First-principles data

Formula, Space group, System, Theory, Remark, Result
InGaZnO4, P2/m, "substitutional nitrogen impurity at the oxygen site adjacent to a substitutional fluorine impurity at the oxygen site (N_O–F_O), no cation disorder, lowest-energy defect geometry at each charge", HSE06 hybrid DFT, the supercell may bias an open shell's anisotropy; not checked against measurements, "sensitivity of the defect formation energy to biaxial tensile strain in the (001) plane, charge state +1, electron chemical potential at the VBM 50 meV/%; dE^f/dε under [100] uniaxial tension, charge state +1, EF = EV 10 meV/%"
electron-attachment-induced CO loss from gas-phase MoCl2(CO)2 giving MoCl2(CO)⁻, -, -, CCSD(T)//ωB97X-D3(BJ), not checked against measurements, thermodynamic energy threshold E_thr at 0 K -0.86 eV
Ru2Si, Pnma, 0.2 atomic percent excess ruthenium, r2SCAN + transition-state theory with r2SCAN vibrations, this method missed its lab check on diffusion in compounds; a lower path may exist, "Ea of Ru net-transport diffusivity (not tracer) at 300 °C, ∥ c 3.58 eV; log₁₀(Dc / cm² s⁻¹) for net Ru transport at 100 °C (non-tracer) -48.1; log₁₀(Dc / cm² s⁻¹) for net Ru transport at 300 °C (non-tracer) -31.2; log₁₀(Dc / cm² s⁻¹) for net Ru transport at 400 °C (non-tracer) -26.6; D0 of Ru for net transport (not tracer), ∥ c 2 cm²/s; activation volume for net-transport (non-tracer) diffusion of Ru along the c axis 1.02 atomic volumes"
neutral Kr atom interacting with a neutral Te atom in vacuum, -, "pair energy minus the sum of the isolated-atom energies, lowest state found", scalar-relativistic ωB97M-V, not checked against measurements, potential energy of interaction with the atoms 2.2 Å apart 2.667 eV; potential energy of interaction with the atoms 2.4 Å apart 1.489 eV; potential energy of interaction with the atoms 2.6 Å apart 1.047 eV; potential energy of interaction with the atoms 2.8 Å apart 0.663 eV; potential energy of interaction with the atoms 3 Å apart 0.317 eV; potential energy of interaction with the atoms 3.25 Å apart 0.105 eV
BN, F-43m, "substitutional germanium impurity at the boron site (Ge_B), +1 charge state, 1 × 10²⁰ defects per cm³, excluding phonon scattering by free carriers", HSE06 (partly with r2SCAN force constants) + T-matrix and Boltzmann transport, "the same calculation in r2SCAN missed its lab check on dopants that give free carriers; from a small supercell, whose images affect the defect strongly", mean inverse phonon lifetime at 3 THz from the defect mass difference alone 0.66 ns⁻¹; mean inverse phonon lifetime at 4 THz from the defect mass difference alone 2.6 ns⁻¹; mean inverse phonon lifetime at 6 THz from the defect mass difference alone 31 ns⁻¹; mean inverse phonon lifetime at 8 THz from the defect mass difference alone 410 ns⁻¹; mean inverse phonon lifetime at 12 THz from the defect mass difference alone 110 ns⁻¹; mean inverse phonon lifetime at 16 THz from the defect mass difference alone 65 ns⁻¹
gas-phase proton-transfer reaction NbF5 + N2H4 → Nb(NH2NH)F4 + HF, -, -, transition-state theory with Eckart tunneling on ωB97M-V//ωB97X-D3(BJ), this method missed its lab check on rates; the pair may be trapped as a complex, log10 of the per-collision reaction probability at 100 °C in the high-pressure limit -8.0; log10 of the per-collision reaction probability at 200 °C in the high-pressure limit -7.5; log10 of the per-collision reaction probability at 300 °C in the high-pressure limit -7.1; log10 of the per-collision reaction probability at 400 °C in the high-pressure limit -6.8
reaction InF2Cl(g) + e⁻ → InF2⁻(g) + Cl(g), -, -, PBE0-D3(BJ)//ωB97X-D3(BJ), not checked against measurements, thermodynamic energy threshold E_thr at 0 K 0.46 eV
NiAl (CsCl-type) Σ9[1-10](221) STGB with Cl on Ni sites, -, solute coverage 1.35 atoms/nm², r2SCAN meta-GGA, a lower structure may exist, shortest chlorine-aluminum distance 2.18 angstrom; shortest chlorine-nickel distance 2.28 angstrom; extra boundary-normal displacement of the grains compared with the clean boundary (positive = expansion) 0.11 angstrom